First-principles data

Crystal  Space group  Case  Functional  Remark  Result
pristine C54 TiSi$_2$(001)  -  Cl atom (bonded to Mo, and to Ti of the surface; one of 4 alike) of intact adsorbed MoCl5, adsorption density 0.64 nm⁻²  r²SCAN+rVV10  the thin slab distorts; the surface is metastable, as it has a lower form; at best metastable, as a reacted form is lower  Cl-Mo bond distance 2.66 Å; interatomic distance of the Cl-Ti bond (adsorbate to substrate) 2.59 Å; z coordinate relative to the highest non-hydrogen atom of the slab without adsorbate 2.3 Å
reaction H2O2* → 2 OH* on Ir(111) precovered with 1.9 hfac per nm²  -  1.61 nm² cell, hfac: hexafluoroacetylacetonate  RPBE//rev-vdW-DF2  the saddle has no imaginary mode on a rigid slab; any barrier to entering the layer is left out; the saddle is mainly another motion than the bond's breaking  transition-state energy referenced to the vapor-phase reactant 0.33 eV
α-cristobalite SiO$_2$(101) with single silanols (one OH per surface Si) at 4.9 per nm²  -  reaction O-SiH2I* + H2O + H2O → O-SiH2(OH)* + HI + H2O (co-reactant's ligand exchange; following O-H* + SiH2I2 → O-SiH2I* + HI; the grafted Si is bonded to one O of the surface), in-plane supercell area 1.63 nm²  rev-vdW-DF2//r²SCAN+rVV10  r2SCAN+rVV10 missed its lab check on barriers; a higher saddle may lie on the way  forward activation energy, maximum minimum-to-transition-state rise 0.68 eV
ferroelectric orthorhombic hafnium(IV) oxide  -  defect pair of a vacancy on the O sublattice and Sc at the Hf position, q = +2, S = 1/2, 3-fold coordinated O site with a mean Hf–O distance of 2.10 Å, approximate C1 symmetry  r²SCAN on HSE06 geometries  the electron may be partly the host's own  summed spin population Σρ(Hf) -0.03 electrons; summed spin population Σρ(O) 1.04 electrons; summed spin population Σρ(Sc) -0.01 electrons
T-phase (P42/nmc) Hf$_{0.5}$Zr$_{0.5}$O$_2$ (101) film with 3 layers of metal ions and vacuum on both sides  -  Miller indices for a 3.6 × 3.6 × 5.2 Å cell, alternating Hf and Zr planes, relaxed in-plane lattice, areas of the as-cut cell, unpassivated  r²SCAN+rVV10  not checked against measurements  vertical distance from cation layer 1 to cation layer 2, counted from the face where the vacuum level is higher 3.196 Å; vertical distance from cation layer 2 to cation layer 3, counted from the face where the vacuum level is higher 3.202 Å
c-elemental silicon  -  defect pair of the Cr interstitial and a substitutional Zn impurity, charge -1, spin 5/2, about C3v symmetry, nucleus: Cr with 1 Zn at 2.48 Å and 9 Si at 2.51 to 2.78 Å, part of the defect and with the most spin  PBEsol on HSE06 geometries  transition-metal guests' couplings missed their lab check; the orbital term is left out, and may be large  ⁵³Cr isotropic hyperfine parameter a 10.7 MHz; chromium-53 anisotropic hyperfine coupling T (A∥ = a$_{iso}$ + 2T) 0.74 MHz
amorphous In-Zn-O with In:Zn = 1:2  -  O atom (bonded to 2 In and 2 Zn; to 2 In and 1 Zn without the defect; 3.90 Å from the defect) at interstitial H (charge -1; as H on metal; nearest metals Zn at 1.6 Å, In at 1.8 Å, Zn at 2.3 Å, Zn at 3.3 Å and In at 3.4 Å)  HSE06 on r²SCAN geometries  such values missed their lab check; a learned potential made the glass; usually not the lowest form at this charge  C_Q (e²qQ/h) of ¹⁷O 3.24 MHz
clean (110) facet of In$_{0.5}$Ga$_{0.5}$As  -  etch step ClF3(g) → ClF (near the surface, with no covalent bond to it) + F (on 1 As) + F (on 1 In) (ClF3 breaking its Cl-F bond), A$_{cell}$ = 1.46 nm²  r²SCAN+rVV10  a lower product lies off this path; the alloy is an ordered stand-in; charges from the smooth valence density  total Bader charge Q of the gas-derived atoms in the adsorbed-product structure -1.47 e
Ge-Si oxidation reaction of Ge(OH)$_2$F-SiH$_3$ (a molecular model of SiGe) with aqueous peroxyacetic acid  -  1 M etchant, +3 explicit H2O, multi-step oxidation  r²SCAN-D4/SMD//B3LYP-D4  this method missed its lab check  Gibbs free energy of the first intermediate (adduct) relative to the separated reactants at 25 °C 26.0 kJ/mol; Gibbs energy of the second transition state relative to the separated reactants (Si-O forms and Ge-O breaks, 25 °C) 53.4 kJ/mol; ΔG(Int2) relative to separated reactants at 25 °C, with the bond still whole 43.9 kJ/mol; Gibbs energy of the third transition state relative to the separated reactants (Ge-O forms, Ge-Si breaks, O-O breaks and H transfer, 25 °C) 43.8 kJ/mol
porous OSG low-k dielectric (SiCOH) with Si:CH3 = 3:2 (represented by Si$_{27}$C$_{18}$O$_{45}$H$_{54}$)  -  one NO molecule, bottleneck geometry for a single cell: centre to nearest atom of the empty glass 2.66 Å, shortest guest–glass separation N···H 2.71 Å  PBE0-D3(BJ) on r²SCAN+rVV10 geometries  not checked against measurements; the glass is a bond-switching model; the search can miss sites where the gas takes an electron or reacts; the top is approximate, as no saddle converged  permeation barrier (highest point on the lowest-barrier path through the glass, relative to the free gas) -0.18 eV; migration barrier from the lowest-energy site to the highest saddle point on the most favorable path through the glass 0.03 eV
(0001) surface of β-Si$_3$N$_4$ bearing 6.0 NH$_2$ and 6.0 NH per square nanometer  -  band of the symmetric N-H stretch of weakly hydrogen-bonded NH2 bonded to Si (one mode per cell) at the reacting site before the step N-H* + SiCl4 → N-SiCl3* + HCl, 1.5 nm² per periodic cell  rev-vdW-DF2  such values missed their lab check in r2SCAN+rVV10  harmonic vibrational frequency 3392 cm^-1
substitutional Nb on the Ti site at the 180° domain wall lying in the (100) plane of tetragonal BaTiO$_3$  -  epitaxially strained to SrTiO$_3$ (a and b fixed), charge state q = +1, defect at fractional coordinates (0.5, 0.5, 0.5) of the non-polar parent cell, one defect per 65 Å² of wall, planar wall motion  r²SCAN on r²SCAN+rVV10 geometries  not checked against measurements; uncorrected for its images' field, which can attract the wall  energy barrier for the domain wall to step through the defect in the easier direction 0.258 eV; migration barrier for the domain-wall step through the defect, harder direction 0.258 eV
the reaction SiH3SiH2* → SiH3* + SiH2* on Ru/Si-terminated CsCl-type RuSi(110) precovered with 8.2 Si per nm²  -  0.97 nm² cell  optB88-vdW//rev-vdW-DF2  the same calculation in rev-vdW-DF2 missed its lab check on clean surfaces' barriers; a pose with a barely broken bond is lower; an adsorbed state may be short-lived  reverse activation energy relative to the separately adsorbed products 1.21 eV
Si$_{40}$O$_{70}$ model of amorphous SiOₓ with x = 1.75  -  reaction Si-O + H2 → Si-H + H-O of one molecule with one Si-O bond, in the final state of the reaction at Si in 4-fold O coordination, cleaving a typical 1.61 Å bond to O that linked 2 Si at an angle of 123°  r²SCAN+rVV10  the glass is a bond-switching model  Bader effective charge of the Si being attacked 3.14 e; Bader charge of the leaving oxygen -1.46 e; q$_{Bader}$(attacking H of the molecule) -0.67 e; Bader charge of the transferred hydrogen 0.65 e
wurtzite AlN  P63mc  Hf on Al's site next to Y on Al's site, charge 0, spin 1/2, about C1 symmetry, nucleus: N with 3 Al at 1.87 to 1.89 Å and 1 Hf at 2.10 Å, 2.1 Å from the atom with the most spin  HSE  -  p contribution to the site's PAW-sphere spin magnetisation 0.017 electrons
a-InGaZnO (In:Ga:Zn = 1:3:6)  -  O atom (bonded to 1 Ga and 3 Zn; 3.35 Å from the defect) at an O vacancy (charge 0; the missing O was bonded to 2 Ga and 2 Zn; nearest metals Ga at 1.5 Å, Zn at 1.6 Å, Zn at 2.3 Å, Ga at 2.7 Å and Ga at 3.5 Å)  r²SCAN  such values missed their lab check; a learned potential made the glass; the sign means little, as η is near 1  C_Q (e²qQ/h) of ¹⁷O 2.05 MHz; η$_Q$ 0.99
Sb at an Ta site in a-Ta$_{50}$N$_{32}$O$_{18}$  -  mean of the per-site values  r²SCAN  not checked against measurements; a learned potential made the glass; other atoms move most in some hops; only 2 sites gave a value; sites were chosen for an easy hop of the host's atom  E$_m$ into a neighbouring V_Ta 1.49 eV
amorphous In-Ga-Zn oxide (In:Ga:Zn = 3:2:1)  -  O atom (bonded to 1 In, 1 Ga and 1 Zn; to 1 In, 1 Ga and 2 Zn without the defect; 2.78 Å from the defect) at an O vacancy holding one H (charge -1; as H on metal; the missing O was bonded to 1 In, 2 Ga and 1 Zn; nearest metals Ga at 1.8 Å, Ga at 2.2 Å, In at 2.5 Å, Ga at 3.0 Å and Zn at 3.2 Å)  HSE06 on r²SCAN geometries  such values missed their lab check; a learned potential made the glass; it may ionize in a larger cell; metals trap two of the electrons, and in HSE06 such forms are almost never as stable as charge +1; includes a lasting rearrangement of the glass  C_Q (e²qQ/h) of ¹⁷O 4.31 MHz
hydroxylated α-Al$_2$O$_3$(0001) (15.3 bridging OH/nm²)  -  band of the bend of OH bonded to two Al (the 3rd highest in wavenumber of 3 such; one mode per cell) at the reacting site after the step O-H* + O-Hf(OH)3* → (O)2Hf(OH)2* + H2O (earlier: HfCl4 binds at O-H and loses Cl as HCl, then H2O replaces the grafted group's Cl with OH, releasing HCl (three times)), 1.4 nm² per periodic cell  GGA-PBEsol  not checked against measurements; the product may have lower forms; less sure, as it couples to atoms that were held; rough, from few k-points  in-plane IR intensity per cell (x + y) 190 km/mol
H-terminated 4H-SiC(000$\bar{1}$) (one H per top C atom) after adsorption of 1.0 O per nm²  -  removal of one surface atom as SiO(g), 0.98 nm² slab cell  rev-vdW-DF2//r²SCAN+rVV10  not checked against measurements; a rebuilt layer, which a real surface needn't reach; an upper bound; on the hexagonally stacked one of this polytype's two terraces  energy cost of removal at the easiest site found, with any ligands abstracted from the surface 7.94 eV
SiHCl(CH$_3$)$_2$ + BH$_3$ → SiH$_2$ClCH$_3$ + BH$_2$CH$_3$ (gas-phase ligand exchange)  -  -  transition-state theory with Eckart tunneling on PW6B95-D3(BJ)//ωB97X-D3(BJ)  not checked against measurements  log10 k$_{HPL}$ at 100 °C (k in cm³/molecule/s) -20.2; log10 k$_{HPL}$ at 200 °C (k in cm³/molecule/s) -18.9; log10 k$_{HPL}$ at 300 °C (k in cm³/molecule/s) -18.1; log10 k$_{HPL}$ at 400 °C (k in cm³/molecule/s) -17.5
rupture of the Si-O bond of Si(OH)$_2$-O in cyclic Si(OH)$_2$O(SiH$_2$O)$_3$ by HF in water, Si(OH)$_2$O(SiH$_2$O)$_3$ serving as a cluster model of SiO$_2$  -  associative attack at 1 molar etchant, with 3 more water molecules included explicitly  LC-ωPBE-D3(BJ)/SMD//B3LYP-D4  this method missed its lab check  Gibbs free energy of the fourth transition state (Si-O bond cleavage) relative to the separated reactants at 25 °C 48.2 kJ/mol
gas-phase reaction MoCp2 + SiH(OSiH3)3 → MoH(Si(OSiH3)3)Cp2  -  second reactant: a molecular model of a hydride; surface modeled: silica  r²SCAN-D4//ωB97X-D3(BJ)  not checked against measurements  298 K activation enthalpy for the triplet channel measured from the separated-reactant asymptote 11.7 kJ/mol
amorphous In-Zn-O with In:Zn = 5:1  -  O atom (bonded to 3 In; 3.28 Å from the defect) at interstitial H (charge -1; as H on metal; nearest metals In at 1.9 Å, In at 2.0 Å, Zn at 2.7 Å, In at 3.2 Å and In at 3.4 Å)  r²SCAN  such values missed their lab check; a learned potential made the glass; usually not the lowest form at this charge  C_Q (e²qQ/h) of ¹⁷O 5.49 MHz; η$_Q$ 0.10
rhodium monosilicide  Pnma  Pt diffusion via vacancies, Rh-site species + V_Rh pair, cell setting with b < a < c  PBEsol on r²SCAN geometries  the same calculation in r2SCAN missed its lab check  extrinsic diffusion activation energy (fixed vacancy concentration) 2.84 eV
cleavage of the In–O bond by H$_2$O$_2$ (O–O bond retained) in water for the InCl$_2$(H$_2$O)-OIn(OH)$_2$(H$_2$O) cluster model of In$_2$O$_3$  -  3 additional explicit water molecules, 1 M etchant, pathway in which the metal first binds the incoming group  r²SCAN-D4/SMD//B3LYP-D4  this method missed its lab check; includes the metal's uptake of water; the metal may hold too few waters; forms with a further bridge, which can be much lower, were left out  G(reactant complex) − G(separated reactants) at 25 °C -58.8 kJ/mol; Gibbs free energy change at 25 °C from the separated reactants to transition state 1 (In-O bond-forming step) -45.9 kJ/mol; Gibbs free energy of the first intermediate (bond intact, new non-water ligand on the metal) relative to the separated reactants at 25 °C -63.5 kJ/mol; relative free energy of the bond-intact second intermediate bearing a new non-aqua ligand on the metal (25 °C, sum of isolated reactants set to zero) -62.4 kJ/mol; Gibbs energy ΔG of the In–O bond-breaking transition state TS3 at 25 °C referenced to infinitely separated reactants -29.9 kJ/mol; relative Gibbs energy of the post-reaction complex (25 °C, separated reactants as zero) -43.0 kJ/mol
tetragonal germanium(IV) oxide  -  Ar interstitial, lowest-energy structure on the migration pathway  r²SCAN  not checked against measurements  minimum principal component of the elastic dipole tensor for q = 0 (positive = expansive) 17.1 eV; intermediate principal elastic dipole component, charge 0 (sign convention: positive = expansive) 37.3 eV; maximum eigenvalue of the elastic dipole tensor P$_{ij}$ for q = 0 (positive = expansive) 37.3 eV
HCOOH* on Rh(211) at an acac precoverage of 1.7 nm⁻²  -  1.78 nm² cell, acac: acetylacetonate  rev-vdW-DF2  -  minimum adsorbate–surface O–Rh distance 2.13 Å; max. O-C bond length (adsorbate) 1.31 Å; d(C–H) in the adsorbate 1.10 Å; d(O–H) in the adsorbate 1.02 Å
gaseous SrH2  -  name: strontium dihydride  G0W0@ωB97X-D3(BJ)//ωB97X-D3(BJ)  -  binding energy of occupied level 1, counted from the highest, with levels of like energy grouped 7.6 eV
nickel monosilicide  Pnma  free-standing wire, 1.51 nm across and running along [001],, modeled as a periodic Ni$_{42}$Si$_{42}$ cell of 84 atoms  RPBE on rescaled r²SCAN geometries  not checked against measurements; partly reconstructed from the ideal cut  energy per atom relative to the bulk crystal at 0 K 0.331 eV atom⁻¹; energy relative to bulk, normalised to the nominal surface area (T = 0 K) 1.63 J m-2
2-atom cobalt nucleus on the clean monoclinic WO$_3$(001) surface  -  lowest-energy structure found, unreacted with the surface  HSE06+D3(BJ)//r²SCAN+rVV10  the same calculation in r2SCAN+rVV10 missed its lab check; may include a change of the surface itself; an atom lies within the surface  average adatom–adatom binding energy per atom of the cluster, isolated-adatom reference (positive = attractive) -0.77 eV; E_(N−1) + E$_1$ − E$_N$ (adsorbed clusters and isolated adatom) -1.53 eV
CH$_3$CNCH$_3$* dissociating to CH$_3$NCCH$_2$* + H* on Al/Cu-terminated η2-CuAl(001) (b < c < a)  -  -  harmonic transition-state theory on RPBE//rev-vdW-DF2  -  log10(k$_1$/s⁻¹), forward step, T = 200 °C 0.0; log10(k$_1$/s⁻¹), forward step, T = 300 °C 2.1; log10(k$_1$/s⁻¹), forward step, T = 400 °C 3.6; log₁₀(k_−1/s⁻¹), reverse step, per site with θ = 1 for each reacting adsorbate, T = 300 °C 4.8